Task: estimate the r2SCAN result for triclinic intermetallic La<sub>5</sub>Co<sub>3</sub> (space group No. 2).
Answer: electronic density of states at the Fermi level N(E<sub>F</sub>) 0.80 per eV per atom

Task: estimate the r2SCAN result for rhombohedral intermetallic Sr<sub>6</sub>Mg<sub>7</sub> (space group No. 166).
Answer: electronic density of states at the Fermi level N(E<sub>F</sub>) 0.84 per eV per atom

Q: What does r2SCAN give for orthorhombic intermetallic CaCo<sub>5</sub>Zn<sub>7</sub> (space group No. 44)?
A: The electronic density of states at the Fermi level N(E<sub>F</sub>) is 0.27 per eV per atom.

Task: estimate the r2SCAN result for Hf2PS (space group R3m).
Answer: electronic density of states at the Fermi level N(E<sub>F</sub>) 0.57 per eV per atom

Task: estimate the r2SCAN result for monoclinic Ce<sub>5</sub>Cr<sub>2</sub>S<sub>12</sub> (cerium chromium sulfide) (space group No. 12).
Answer: electronic density of states at the Fermi level N(E<sub>F</sub>) 1.04 per eV per atom

Task: estimate the r2SCAN result for orthorhombic intermetallic ScCo<sub>2</sub>In (space group No. 51).
Answer: electronic density of states at the Fermi level N(E<sub>F</sub>) 0.54 per eV per atom

Task: estimate the r2SCAN result for orthorhombic intermetallic Ba<sub>2</sub>Pd<sub>2</sub>Ag (space group No. 71).
Answer: electronic density of states at the Fermi level N(E<sub>F</sub>) 0.38 per eV per atom

Task: estimate the r2SCAN result for tetragonal intermetallic Y<sub>3</sub>Cu<sub>2</sub>Ga (space group No. 123).
Answer: electronic density of states at the Fermi level N(E<sub>F</sub>) 0.63 per eV per atom

Q: What does r2SCAN give for Ni5Si2P3 (space group Pbca)?
A: The electronic density of states at the Fermi level N(E<sub>F</sub>) is 0.29 per eV per atom.

Task: estimate the r2SCAN result for tetragonal intermetallic Ca<sub>2</sub>Rh<sub>4</sub>Ga<sub>3</sub>Sn (space group No. 115).
Answer: electronic density of states at the Fermi level N(E<sub>F</sub>) 0.46 per eV per atom

Q: What does r2SCAN give for hexagonal Dy<sub>2</sub>Co<sub>12</sub>P<sub>7</sub> (dysprosium cobalt phosphide) (space group No. 174)?
A: The electronic density of states at the Fermi level N(E<sub>F</sub>) is 0.32 per eV per atom.

Q: What does r2SCAN+rVV10 give for rhombohedral intermetallic CaZrBi<sub>2</sub> (space group No. 166)?
A: The electronic density of states at the Fermi level N(E<sub>F</sub>) is 0.21 per eV per atom.

Q: What does r2SCAN give for monoclinic intermetallic VNi<sub>3</sub>Rh (space group No. 8)?
A: The electronic density of states at the Fermi level N(E<sub>F</sub>) is 1.12 per eV per atom.

Task: estimate the r2SCAN result for La3MgCo (space group C2/m).
Answer: electronic density of states at the Fermi level N(E<sub>F</sub>) 1.03 per eV per atom

Q: What does r2SCAN give for orthorhombic intermetallic CaPd<sub>2</sub>Bi (space group No. 59)?
A: The electronic density of states at the Fermi level N(E<sub>F</sub>) is 0.47 per eV per atom.

Q: What does r2SCAN give for Sr2RhZn3Ga4 (space group P-4m2)?
A: The electronic density of states at the Fermi level N(E<sub>F</sub>) is 0.44 per eV per atom.

Q: What does r2SCAN give for orthorhombic intermetallic ScNiIn<sub>2</sub> (space group No. 63)?
A: The electronic density of states at the Fermi level N(E<sub>F</sub>) is 0.41 per eV per atom.

Task: estimate the r2SCAN result for monoclinic intermetallic Hf<sub>4</sub>Ni<sub>2</sub>Ga<sub>5</sub> (space group No. 10).
Answer: electronic density of states at the Fermi level N(E<sub>F</sub>) 0.43 per eV per atom

Task: estimate the r2SCAN result for B20 NiSi (space group P213).
Answer: electronic density of states at the Fermi level N(E<sub>F</sub>) 0.30 per eV per atom

Task: estimate the r2SCAN result for monoclinic intermetallic Sr<sub>3</sub>NiGa<sub>3</sub> (space group No. 12).
Answer: electronic density of states at the Fermi level N(E<sub>F</sub>) 0.61 per eV per atom

Task: estimate the r2SCAN+rVV10 result for trigonal Sr<sub>9</sub>Bi<sub>3</sub>N<sub>2</sub> (strontium bismuth nitride) (space group No. 164).
Answer: electronic density of states at the Fermi level N(E<sub>F</sub>) 0.22 per eV per atom

Q: What does r2SCAN give for YNi4ZnGa2 (space group R-3m)?
A: The electronic density of states at the Fermi level N(E<sub>F</sub>) is 0.55 per eV per atom.

Task: estimate the r2SCAN+rVV10 result for monoclinic Ba<sub>5</sub>AsI<sub>5</sub> (space group No. 12).
Answer: electronic density of states at the Fermi level N(E<sub>F</sub>) 0.44 per eV per atom

Q: What does r2SCAN give for Zr2CrB6 (space group P6/mmm)?
A: The electronic density of states at the Fermi level N(E<sub>F</sub>) is 0.15 per eV per atom.